At the r2SCAN level, AlFeZr$_{4}$ in P4/mcc, no. 124 shows a mean Bader effective charge Q$_{B}$ of Zr of 0.73 e, a mean Bader effective charge Q$_{B}$ of Fe of -1.61 e and a mean Bader effective charge Q$_{B}$ of Al of -1.29 e. According to r2SCAN, YAu2Zn4 in Cmmm has a mean Bader effective charge Q$_{B}$ of Y of 1.86 e, a mean Bader effective charge Q$_{B}$ of Au of -1.21 e and a mean Bader effective charge Q$_{B}$ of Zn of 0.14 e. At the r²SCAN+rVV10 level, Cu$_{2}$GeTe$_{3}$ in P1, no. 1 shows a mean Bader effective charge Q$_{B}$ of Cu of 0.19 e, a mean Bader effective charge Q$_{B}$ of Ge of 0.40 e and a mean Bader effective charge Q$_{B}$ of Te of -0.26 e. At the r2SCAN level, Sr2PtCu2 in Immm shows a mean Bader effective charge Q$_{B}$ of Sr of 1.28 e, a mean Bader effective charge Q$_{B}$ of Pt of -1.54 e and a mean Bader effective charge Q$_{B}$ of Cu of -0.52 e. At the r2SCAN level, UPdCaO6 in P-31c shows a mean Bader effective charge Q$_{B}$ of Ca of 1.66 e, a mean Bader effective charge Q$_{B}$ of Pd of 1.49 e, a mean Bader effective charge Q$_{B}$ of U of 2.96 e and a mean Bader effective charge Q$_{B}$ of O of -1.02 e. At the r²SCAN+rVV10 level, SeTe$_{3}$ in Im$\bar{3}$m, no. 229 shows a mean Bader effective charge Q$_{B}$ of Te of 0.10 e and a mean Bader effective charge Q$_{B}$ of Se of -0.31 e. According to r2SCAN, Ca2NiPtSn4 in Amm2 has a mean Bader effective charge Q$_{B}$ of Ca of 1.37 e, a mean Bader effective charge Q$_{B}$ of Ni of -0.65 e, a mean Bader effective charge Q$_{B}$ of Pt of -1.50 e and a mean Bader effective charge Q$_{B}$ of Sn of -0.15 e. At the r2SCAN level, Cr$_{3}$S$_{2}$Se$_{2}$ in C2/m, no. 12 shows a mean Bader effective charge Q$_{B}$ of Cr of 1.28 e, a mean Bader effective charge Q$_{B}$ of Se of -0.93 e and a mean Bader effective charge Q$_{B}$ of S of -0.99 e. According to r2SCAN, BaNi$_{2}$P$_{2}$Y in P$\bar{3}$m1, no. 164 has a mean Bader effective charge Q$_{B}$ of Ba of 1.21 e, a mean Bader effective charge Q$_{B}$ of Y of 1.80 e, a mean Bader effective charge Q$_{B}$ of Ni of -0.30 e and a mean Bader effective charge Q$_{B}$ of P of -1.21 e. According to r2SCAN, Zr4CoPdAs2 in Pm has a mean Bader effective charge Q$_{B}$ of Zr of 1.51 e, a mean Bader effective charge Q$_{B}$ of Co of -1.41 e, a mean Bader effective charge Q$_{B}$ of Pd of -1.62 e and a mean Bader effective charge Q$_{B}$ of As of -1.51 e. At the r²SCAN+rVV10 level, Cs$_{2}$I$_{6}$Na$_{3}$Tl in C2/m, no. 12 shows a mean Bader effective charge Q$_{B}$ of Cs of 0.79 e, a mean Bader effective charge Q$_{B}$ of Na of 0.87 e, a mean Bader effective charge Q$_{B}$ of Tl of 0.60 e and a mean Bader effective charge Q$_{B}$ of I of -0.80 e. At the r²SCAN+rVV10 level, Ba$_{5}$Ga$_{4}$Se$_{10}$ in Fmm2, no. 42 shows a mean Bader effective charge Q$_{B}$ of Ba of 1.47 e, a mean Bader effective charge Q$_{B}$ of Ga of 0.90 e and a mean Bader effective charge Q$_{B}$ of Se of -1.10 e. According to r2SCAN, Pt2CuGe in Cmcm has a mean Bader effective charge Q$_{B}$ of Pt of -0.57 e, a mean Bader effective charge Q$_{B}$ of Cu of 0.36 e and a mean Bader effective charge Q$_{B}$ of Ge of 0.79 e. At the r²SCAN+rVV10 level, Cl$_{2}$La$_{4}$OsRh in P2/m, no. 10 shows a mean Bader effective charge Q$_{B}$ of La of 1.38 e, a mean Bader effective charge Q$_{B}$ of Os of -1.99 e, a mean Bader effective charge Q$_{B}$ of Rh of -1.77 e and a mean Bader effective charge Q$_{B}$ of Cl of -0.88 e. According to r2SCAN, NbNi$_{4}$P$_{4}$Ti$_{4}$ in I4/m, no. 87 has a mean Bader effective charge Q$_{B}$ of Ti of 1.37 e, a mean Bader effective charge Q$_{B}$ of Nb of 0.45 e, a mean Bader effective charge Q$_{B}$ of Ni of -0.14 e and a mean Bader effective charge Q$_{B}$ of P of -1.34 e. According to r2SCAN, Ag$_{3}$Au$_{2}$Mg$_{2}$ in C2/m, no. 12 has a mean Bader effective charge Q$_{B}$ of Mg of 1.60 e, a mean Bader effective charge Q$_{B}$ of Ag of -0.30 e and a mean Bader effective charge Q$_{B}$ of Au of -1.14 e. According to r2SCAN, LaNb$_{8}$O$_{14}$ in Pbam, no. 55 has a mean Bader effective charge Q$_{B}$ of La of 2.22 e, a mean Bader effective charge Q$_{B}$ of Nb of 1.96 e and a mean Bader effective charge Q$_{B}$ of O of -1.28 e. According to r2SCAN, CaCuLaSi$_{3}$ in Fmmm, no. 69 has a mean Bader effective charge Q$_{B}$ of Ca of 1.40 e, a mean Bader effective charge Q$_{B}$ of La of 1.47 e, a mean Bader effective charge Q$_{B}$ of Cu of -0.61 e and a mean Bader effective charge Q$_{B}$ of Si of -0.75 e. According to r2SCAN, Sr2NH in R-3m has a mean Bader effective charge Q$_{B}$ of Sr of 1.39 e, a mean Bader effective charge Q$_{B}$ of N of -1.99 e and a mean Bader effective charge Q$_{B}$ of H of -0.80 e. According to r2SCAN, B$_{2}$H$_{2}$In$_{2}$Na$_{2}$O$_{18}$P$_{4}$ in P2$_{1}$/c, no. 14 has a mean Bader effective charge Q$_{B}$ of Na of 0.91 e, a mean Bader effective charge Q$_{B}$ of In of 2.13 e, a mean Bader effective charge Q$_{B}$ of H of 0.62 e, a mean Bader effective charge Q$_{B}$ of B of 2.45 e, a mean Bader effective charge Q$_{B}$ of P of 3.89 e and a mean Bader effective charge Q$_{B}$ of O of -1.54 e. At the r²SCAN+rVV10 level, BiSbSc$_{2}$Y$_{2}$ in I4mm, no. 107 shows a mean Bader effective charge Q$_{B}$ of Y of 1.45 e, a mean Bader effective charge Q$_{B}$ of Sc of 0.79 e, a mean Bader effective charge Q$_{B}$ of Bi of -2.18 e and a mean Bader effective charge Q$_{B}$ of Sb of -2.30 e. According to r²SCAN+rVV10, RbAg3TeSe in C2/m has a mean Bader effective charge Q$_{B}$ of Rb of 0.79 e, a mean Bader effective charge Q$_{B}$ of Ag of 0.17 e, a mean Bader effective charge Q$_{B}$ of Te of -0.54 e and a mean Bader effective charge Q$_{B}$ of Se of -0.76 e. At the r2SCAN level, Bi$_{2}$O$_{3}$ in P2$_{1}$/c, no. 14 shows a mean Bader effective charge Q$_{B}$ of Bi of 1.87 e and a mean Bader effective charge Q$_{B}$ of O of -1.24 e. According to r2SCAN, Na6BaO4 in P42/nmc has a mean Bader effective charge Q$_{B}$ of Na of 0.83 e, a mean Bader effective charge Q$_{B}$ of Ba of 1.36 e and a mean Bader effective charge Q$_{B}$ of O of -1.58 e.